a single C adatom on V(110) | PBEsol | nearest-neighbor V distance at the saddle point of the minimum-barrier hop: 1.87 Å | Δz from the clean surface's topmost atom, at the saddle point of the hop with the lowest activation energy: -0.06 Å | net atomic charge from Bader analysis at the saddle of the easiest hop: -1.54 e | size of the adatom's Hirshfeld spin moment at the activated state of the easiest hop: 0.00 μB